Simulation summary

With r2SCAN, we obtain for ordered AgGe0.5Sn0.5 (space group P4/mmm) a density of states N(E) averaged over approximately EF ± 0.2 eV of 0.343 states/eV per atom, a Drude ħω_p (rms average over x, y and z) of 8.339 eV, an in-plane Drude plasma frequency of 8.754 eV, a ħω_p,c of 7.439 eV, a direction-averaged resistivity scaling figure of merit (ρ0λ) of 9.279 10⁻¹⁶ Ω m² and a product of resistivity and electron mean free path in the ab plane of 8.393 10⁻¹⁶ Ω m². Calculations on Ga2Al2N3P (space group Cm) with r2SCAN yield an E_f of -0.7 eV atom⁻¹. Calculations on SrCaCdAsSb (space group Cmc21) (+2% uniaxial strain along [100]) with HSE06 (remark: without LO-TO splitting) yield a highest optical phonon frequency at Γ of 215 cm^-1. With optPBE-vdW, we obtain for MoCuAl (space group Fmmm) (on the lattice of RuCuAl) a density of states N(E) averaged over approximately EF ± 0.2 eV of 0.538 states/eV per atom. With r²SCAN+SOC, we obtain for Zr2N (space group I41/amd) a density of states N(E) averaged over approximately EF ± 0.2 eV of 0.401 states/eV per atom. With rSCAN, we obtain for BaCuZnAs2 (space group I-4m2) a density of states N(E) averaged over approximately EF ± 0.2 eV of 0.404 states/eV per atom. Calculations on BaMgHfSe4 (space group P4/nbm) with r2SCAN yield a theoretical band-gap energy of 3.0 eV. Calculations on ScAgTe2 (space group P-3m1) with r2SCAN yield a volume of 27 A^3/atom.